## Ga2B3N2P3 (space group Cm)
DFT (LDA) results
average distance between Ga and its 3 nearest neighbours: 2.163 Å

## MoSSe (space group #186), 2D sheet, 1 layer
DFT (LDA) results
remark: doubtful
electron affinity: 4.57 eV

## Li2Sn5 (space group P4/mbm), (100) surface, 5.1 Å film
PET-MAD-S 1.6 (machine-learned potential) results
surface energy per unit area: 0.42 J/m2

## WMoSi4, (010) film, about 8 Å thick ({001} on the underlying tetragonal axes)
DFT-PBE results
a: 4.562 Å
b: 4.562 Å
nearest-neighbor distance averaged over all atoms: 2.540 Å
thickness between the outermost atoms: 6.345 Å

## Ge6SeTe5 (space group Cm)
DFT-PBEsol results
calculated widest band gap in the vicinity of the Fermi level: 0.467 eV
calculated energy gap between occupied and unoccupied states: 0.467 eV

## MoS₈Ta₂W (space group #25), Va_Ta⁰ (site 1 of 2), 24-atom cell
r2SCAN+D3(BJ) results
density of states within about 0.4 eV of the Fermi energy: 0.427 states/eV per atom

## BiSbTe₃ (space group #12), 2D sheet, 2 layers
PBE+D3(BJ) results
electron affinity: 4.35 eV

## β-yttrium disilicate, (110) facet, 10.8 Å film
HSE06@PBE results
calculated E_gap: 5.85 eV